Calculations on La2AuSb4 in P-4m2 with revTPSS yield a DOS near E_F (about ±0.4 eV) of 0.449 states/eV per atom.

Calculations on a Sr-for-Ba substitution (6-fold site) in AuBa8N2 in C2/m (4.17% Sr-doped) with HSE06 yield a DOS near E_F (about ±0.4 eV) of 0.694 states/eV per atom.

With r2SCAN+SOC, we obtain for a neutral vacancy on the In sublattice in BiIn2Ag9 in P4/mmm (calculated in a cell of 24 atoms) a DOS near E_F (about ±0.4 eV) of 0.293 states/eV per atom.

With PBEsol, we obtain for Al substituting for Ga (4-fold site) in BaAu2Ga2 in P4/nmm (1 in 16) a DOS near E_F (about ±0.4 eV) of 0.546 states/eV per atom.

With LDA, we obtain for Hf2InSc2N5 in C2/m a DOS near E_F (about ±0.4 eV) of 0.231 states/eV per atom.

With r2SCAN, we obtain for Zr3Fe2Ir in P4/mmm a DOS near E_F (about ±0.4 eV) of 0.591 states/eV per atom, a spin polarisation of the electronic states near the Fermi level of 15.92 % and a max. atomic spin moment m_s of 1.422 Bohr magnetons.

Calculations on Mn substituting for Hf (site 2 of 2) in Hf3TaRu4 in P4/mmm (1 in 12) with PBEsol yield a DOS near E_F (about ±0.4 eV) of 0.468 states/eV per atom, a spin polarisation of the electronic states near the Fermi level of 2.28 %, a total spin magnetic moment of the cell of 4.973 Bohr magnetons and a max. atomic spin moment m_s of 3.874 Bohr magnetons.

With LDA, we obtain for In substituting for Sn (site 5 of 5) in Sn5Ge3Si4 in Pm (1 in 10) a DOS near E_F (about ±0.4 eV) of 0.140 states/eV per atom.

Calculations on a Ga-for-Al substitution (10-fold site) in Al8V4Sc in I4/mmm (1 of 16 replaced) with HSE06 yield a DOS near E_F (about ±0.4 eV) of 0.358 states/eV per atom.

With r2SCAN, we obtain for Co8Mo8VTi15 in F-43m a DOS near E_F (about ±0.4 eV) of 0.831 states/eV per atom.

With r2SCAN+rVV10, we obtain for Ni substituting for Zn (site 4 of 5) in Sr2CuZn7 in C222 (1 in 21) a DOS near E_F (about ±0.4 eV) of 0.489 states/eV per atom.

With r2SCAN+D3(BJ), we obtain for a neutral Se vacancy (site 2 of 6) in HfZr3Se6Te2 in P3m1 (36-atom cell) a DOS near E_F (about ±0.4 eV) of 0.338 states/eV per atom.

With rev-vdW-DF2, we obtain for an Al-for-Mo substitution in MoTiS2Te2 in P-6m2 (1 of 4 replaced) a DOS near E_F (about ±0.4 eV) of 0.708 states/eV per atom, a spin polarisation of the electronic states near the Fermi level of 6.60 %, a total spin magnetic moment of the cell of 0.749 Bohr magnetons and a max. atomic spin moment m_s of 0.163 Bohr magnetons.

Calculations on a neutral Pd vacancy in Bi2Pd in Fm-3m (24-atom cell) with optB88-vdW yield a DOS near E_F (about ±0.4 eV) of 0.462 states/eV per atom.

Calculations on OsRb2F6 in Fm-3m with r2SCAN+D3(BJ)-ATM (remark: doubtful: the run may have ended in a false, metastable or unconverged electronic or spin state) yield a DOS near E_F (about ±0.4 eV) of 0.465 states/eV per atom.

Calculations on a Cd-for-Zn substitution in ZnAg2F5 in Cc (1 of 4 replaced) with LDA (remark: doubtful: the average over energy may be far from the value at the Fermi level itself, and can even change the other way) yield a DOS near E_F (about ±0.4 eV) of 0.447 states/eV per atom.